{"formula": "near-interface O_3≡Si• defect in the nitrided SiO2/Si-strained Si0.75Ge0.25(110) stack", "case": "6.1 Å into the amorphous SiO2 from interface 1, total charge 0, reaction: Si• + H2O → Si-OH + H", "xc": "r²SCAN", "remark": "one path at one site in one model; the bonds that change differ from those named; only one step of a longer route, starting from an intermediate; not checked against measurements", "ETS − E(DB⁰) − E(H2O, gas) [eV]": 0.06}
{"formula": "a shorted capacitor of polar (Pca21) Hf0.5Zr0.5O2 (001) between Mo(110) electrodes", "case": "8 cation planes thick, ordered alloy, bcc Mo strained to fit the film, abrupt single-domain model, polarization counted from cubic fluorite, with 1/2 O added for each outermost cation at its top interface", "xc": "r²SCAN+rVV10", "remark": "not checked against measurements; such voltages were far off in lab checks, mostly with the wrong sign", "built-in voltage Vbi (top minus bottom electron barrier, D = 0) [V]": -0.07}
{"formula": "cassiterite (stannic oxide)", "case": "Zn_Sn defect, charge +1, spin 3/2, about Cs symmetry, nucleus: Sn with 6 O at 2.06 to 2.09 Å, 4.24 Å from the atom with the most spin, mean of 2 alike", "xc": "DD-PBE0 on HSE06 geometries", "remark": "a lower, rearranged state exists", "spin-up minus spin-down electron count in the atom's Voronoi cell [electrons]": 0.000}
{"formula": "gas-phase protolysis Nb((CH3)3CN)(N(CH3)2)3 + CH3CH(CH3)OH → Nb(CH3CH(CH3)O)((CH3)3CN)(N(CH3)2)2 + HN(CH3)2", "xc": "transition-state theory with Eckart tunneling on PBE0-D3(BJ)//ωB97X-D3(BJ)", "remark": "the same calculation in ωB97M-V missed its lab check on rates; overstated, as the saddle lies below the reactants", "log10(k∞/cm³ molecule⁻¹ s⁻¹) at 100 °C": -12.5, "log10(k∞/cm³ molecule⁻¹ s⁻¹) at 200 °C": -13.3, "log10(k∞/cm³ molecule⁻¹ s⁻¹) at 300 °C": -13.8, "log10(k∞/cm³ molecule⁻¹ s⁻¹) at 400 °C": -14.1}
{"formula": "amorphous In-Ga-Zn-O (In:Ga:Zn = 1:3:6)", "case": "H atom (neighbours Ga at 1.63 Å (which has 4 O), In at 1.94 Å (5 O), Zn at 2.20 Å (3 O); nearest O at 2.39 and 2.39 Å) at an O vacancy holding one H (charge -1; as H on metal; the missing O was bonded to 1 In, 1 Ga and 2 Zn; nearest metals Zn at 1.6 Å, Zn at 1.8 Å, Ga at 2.2 Å, In at 2.3 Å and Zn at 2.6 Å)", "xc": "r²SCAN", "remark": "such values missed their lab check, which had only other elements; a learned potential made the glass; it may ionize in a larger cell; metals trap two of the electrons, and in HSE06 such forms are almost never as stable as charge +1", "²H quadrupole coupling constant C_Q [MHz]": 0.057, "EFG tensor asymmetry": 0.68}
{"formula": "β-gallium(III) oxide", "case": "Li_Ga-V_O pair, charge +1, spin 1/2, on the Ga site with 4 O at a mean 1.84 Å and the O site with 3 Ga at a mean 1.91 Å, about C1 symmetry, nucleus: O with 3 Ga at 1.86 to 1.90 Å, 2.9 Å from the atom with the most spin", "xc": "r²SCAN on HSE06 geometries", "remark": "in a test radical the isotropic part was over 25% off the all-electron value", "isotropic ¹⁷O HFCC [MHz]": -5.49, "¹⁷O anisotropic HFCC A_aniso (A∥ = A_iso + 2A_aniso) [MHz]": -6.68}
{"formula": "reaction SiH3CH3* → CH3* + SiH3* on Si-terminated Mo3Si(110) precovered with 7.4 CH3 per nm²", "case": "1.35 nm² cell", "xc": "RPBE//rev-vdW-DF2", "remark": "the layer rearranges into a lower form than its reference; the layer has a lower arrangement that the search missed; the layer rearranges into a higher form than its reference, and a lower one may exist", "Ea of the reverse step, with the products adsorbed apart as the reference [eV]": 0.35}
{"formula": "amorphous Ga-Zn oxide (Ga:Zn = 2:1)", "case": "H on metal at an O vacancy holding one H (charge +1)", "xc": "HSE06 on r²SCAN geometries", "remark": "such values missed their lab check, which had only other elements; a learned potential made the glass; some sites include a lasting rearrangement of the glass", "unsigned quadrupolar coupling C_Q of the ²H nucleus, average of 25 sites [MHz]": 0.074, "unsigned quadrupolar coupling C_Q of the ²H nucleus, lowest value among 25 sites [MHz]": 0.057, "max abs(C_Q) for ²H over 25 sites [MHz]": 0.098, "site-to-site variation in the absolute ²H quadrupole coupling constant C_Q (1σ, 25 sites) [MHz]": 0.009, "²H NQCC magnitude abs(C_Q), averaged over the 6 sites where it is bonded to 1 Ga [MHz]": 0.071, "²H NQCC magnitude abs(C_Q), averaged over the 8 sites where it is bonded to 2 Ga [MHz]": 0.073}
{"formula": "lithium fluoride", "sg": "#225", "case": "in tension along [111], other stresses relaxed", "xc": "r²SCAN", "remark": "past the first instability in r2SCAN", "transverse strain ε⊥ orthogonal to [1-10] and the load under an applied tensile strain of 17.5% [%]": -0.8, "transverse strain ε⊥ orthogonal to [1-10] and the load under an applied tensile strain of 20% [%]": -0.6, "transverse strain ε⊥ orthogonal to [1-10] and the load under an applied tensile strain of 22.5% [%]": -0.5, "transverse strain ε⊥ orthogonal to [1-10] and the load under an applied tensile strain of 25% [%]": -0.2, "transverse strain ε⊥ orthogonal to [1-10] and the load under an applied tensile strain of 27.5% [%]": 0.2, "transverse strain ε⊥ orthogonal to [1-10] and the load under an applied tensile strain of 30% [%]": 0.6}
{"formula": "In2O3 (amorphous)", "case": "In atom (bonded to 6 O; 2.74 Å from the defect) at interstitial H (charge +1; as a hydroxyl; nearest metals In at 2.6 Å, In at 2.7 Å, In at 3.1 Å, In at 3.3 Å and In at 3.4 Å)", "xc": "HSE06 on r²SCAN geometries", "remark": "such values missed their lab check, which had only other elements; a learned potential made the glass; includes a lasting rearrangement of the glass", "¹¹⁵In C_Q [MHz]": -279}
{"formula": "N dangling bond (backed by two Si) with S in place of the N near the interface of SiO2 on Si3N4", "case": "4.4 Å into the amorphous Si3N4 from interface 1", "xc": "TASK", "remark": "one site in one model; one charge is only metastable; the glass itself may hold the carrier; the same calculation in HSE06 missed its lab check", "(+2/+1) charge transition level above the VBM of amorphous Si3N4 [eV]": -0.36, "(+2/0) charge transition level above the VBM of amorphous Si3N4 [eV]": -0.33, "(+1/0) charge transition level above the VBM of amorphous Si3N4 [eV]": -0.31}
{"formula": "Ti(OiPr)4 adsorbed on hydroxylated wurtzite ZnO(0001), with 5.6 bridging OH per nm²", "case": "coverage 0.69 per nm², intact", "xc": "r²SCAN+rVV10", "remark": "not checked against measurements; partly dissociated, with a bond stretched by over 18%; the slab has an unscreened polarization field; a bond of the surface opens", "E_slab+ads − E_slab − E_ads,free [eV]": -2.75}
{"formula": "hydrogenated amorphous silicon carbonitride (SiCN:H) with 21% H (modelled as Si46N32C26H28)", "case": "reaction Si-C + HCl → Si-Cl + H-C of one molecule with one Si-C bond, at one 1.94 Å bond picked for a low transition state, with the attacked Si bonded to 2 N and 2 C, and the leaving C to 4 Si at angles of 85°, 91° and 134° to the bond", "xc": "r²SCAN+rVV10", "remark": "barely checked against measurements; the glass is a bond-switching model; this glass's gap and easiest reactions may be those of defects; probably about 0.2 eV too low, to judge by coupled cluster on molecules; the highest of 2 saddles; a higher saddle may lie on the way", "E(TS) − E(free molecule) − E(empty glass) [eV]": 0.75, "activation energy relative to the molecule's lowest-energy state next to the bond [eV]": 1.34}
{"formula": "stepped W(110) surface with a single Fe adatom at a close-packed step", "xc": "transition-state theory on PBEsol with r²SCAN+rVV10's prefactor", "remark": "the same calculation in r2SCAN+rVV10 missed its lab check on barriers", "hopping rate per path for step descent at 25 °C [s⁻¹]": 2.6e-07, "hopping rate per path for step descent at 100 °C [s⁻¹]": 0.0018, "hopping rate per path for step descent at 250 °C [s⁻¹]": 43, "hopping rate per path for step descent at 400 °C [s⁻¹]": 11000}
{"formula": "a-InGaZnO4 (6.9 OH/nm²)", "case": "band of the O-H stretch of weakly hydrogen-bonded OH bonded to Ga (one mode per cell) at the reacting site after the step O-HfCl3* + H2O → O-HfCl2(OH)* + HCl (earlier: HfCl4 binds at O-H and loses Cl as HCl), 1.2 nm² cell", "xc": "rev-vdW-DF2", "remark": "not checked against measurements; one small patch, and a learned potential made the glass; other bonds also changed, which the equation doesn't show; the product may have lower forms", "IR intensity per cell from the dynamic dipole normal to the surface [km/mol]": 22}
{"formula": "single bismuth adatom at an A-type step, with its square microfacet, on Pt(111)", "xc": "transition-state theory on r²SCAN+rVV10 with PBEsol's prefactor", "remark": "this method missed its lab check on barriers; the slab's magnetism may be an artefact", "hop frequency per pathway along the bottom of the step at 25 °C [s⁻¹]": 2400, "hop frequency per pathway along the bottom of the step at 100 °C [s⁻¹]": 150000, "hop frequency per pathway along the bottom of the step at 250 °C [s⁻¹]": 1.7e+07, "hop frequency per pathway along the bottom of the step at 400 °C [s⁻¹]": 2.2e+08}
{"formula": "hydrogen interstitial near the interface between orthorhombic HfO2(100) and amorphous SiO2", "case": "4.0 Å into the orthorhombic HfO2 from interface 2, bonded to 1 O at charge +1, bonded to 3 Hf at charge -2", "xc": "HSE06", "remark": "one site in one model; shallow levels aren't counted", "most stable charge state for EF at the valence band maximum of orthorhombic HfO2 [e]": 1, "stable charge state with the Fermi level at the CBM of orthorhombic HfO2 [e]": -1}
{"formula": "orthorhombic (Pca2_1) ZrO2(001) ferroelectric capacitor with Pt(111) electrodes at zero bias", "case": "8 cation planes thick, fcc Pt strained to fit the film, abrupt single-domain model, polarization counted from cubic fluorite", "xc": "TASK on r²SCAN+rVV10 geometries", "remark": "the same calculation in r2SCAN+rVV10 missed its lab check; the electrode is strained by up to 5.3%; an electrode reconstructed; includes any change in the interface's bonding", "ferroelectric modulation of the electron barrier height (polarisation away from minus towards the electrode) [eV]": -0.43}
{"formula": "magnesia", "case": "Pd_Mg defect, charge +2, no free-carrier scattering, 1e20 defects/cm³", "xc": "HSE06 (partly with r²SCAN force constants) + T-matrix and Boltzmann transport", "remark": "the same calculation in r2SCAN missed its lab check on dopants that give free carriers; the defect's scattering is probably a little low", "phononic thermal conductivity kph at 200 K [W/(m·K)]": 59.2, "phononic thermal conductivity kph at 400 K [W/(m·K)]": 31.5, "phononic thermal conductivity kph at 600 K [W/(m·K)]": 21.0}
{"formula": "HfO2/SiO2 bilayer on (001)-oriented Si0.75Ge0.25 epitaxially strained to the Si lattice", "case": "added Al atom (bonded to 1 O at 1.70 Å, 1 Si at 2.37 Å and 1 Ge at 2.39 Å; 0.7 Å into the Si0.75Ge0.25 from the Si0.75Ge0.25/SiO2 interface at the channel's upper face) at a Si dangling bond (backed by one Ge, one O and one Si) with Al in place of the Si (charge 0; 0.7 Å into the Si0.75Ge0.25 from the Si0.75Ge0.25/SiO2 interface at the channel's upper face) in a stack", "xc": "HSE06", "remark": "one small model of the interface; the alloy is an ordered stand-in", "q_IAO(Al) in the ground state [e]": 0.73}
{"formula": "anatase TiO2 with 3 V for Ti and 1 Li for Ti in 16 formula units", "case": "lowest arrangement found, stress-free, space group P1, the ideal anatase cell's axes a ≤ b", "xc": "LDA", "remark": "the same calculation in r2SCAN+rVV10 missed its lab check; the cell is polar, so this may be a frozen ferroelectric's response", "polar soft-mode frequency ωSM along a [cm-1]": 65, "soft-mode frequency along the b axis [cm-1]": 69, "soft-mode wavenumber along c [cm-1]": 350, "fraction of the a-axis ionic permittivity due to the soft mode": 0.22, "soft-mode dielectric strength normalised to the sum over all polar phonons (E ∥ b)": 0.19, "soft-mode dielectric strength normalised to the sum over all polar phonons (E ∥ c)": 0.28}
{"formula": "SiO2 on Si(001)", "case": "added S atom (bonded to 1 Si at 2.00 Å; 2.7 Å into the amorphous SiO2 from the interface) at a Si dangling bond (backed by three O) with added S (charge -1; 2.9 Å into the amorphous SiO2 from the interface) in a stack", "xc": "PBEsol ΔSCF on HSE06 geometries", "remark": "atoms' shifts narrowly missed their lab check; one small model of the interface", "S 2p3/2 BE (vs. Si VBM, calibrated to one measured peak) [eV]": 159.72}
{"formula": "MFM capacitor at V = 0 (film: Pca21 Hf0.5Zr0.5O2 (001), both electrodes: IrO2 (100) with O termination)", "case": "8 cation planes thick, ordered alloy, rutile IrO2 strained to fit the film, abrupt single-domain model, polarization counted from cubic fluorite, with 1/2 O removed for each outermost cation at its top interface, polarized toward the top interface", "xc": "LDA on r²SCAN+rVV10 geometries", "remark": "not checked against measurements; an electrode reconstructed; the film became distorted at an interface", "E⊥ in the film (normal to the film plane, negative if opposing P) [MV/cm]": -9.7}
{"formula": "alpha-AlF3 (01-12) slab with one surplus AlF3 formula unit on the surface", "case": "reaction Al(CH3COO)2* + F* + CH3COOH(g) → Al(CH3COO)3* + HF(g) at the added Al atom (originally bonded to 5 F), 1.92 nm² cell", "xc": "ωB97M-V//r²SCAN+rVV10", "remark": "not checked against measurements; a state is an ion pair, not a neutral adsorbed molecule; a state may be metastable", "energy change on ligand uptake [eV]": 0.11}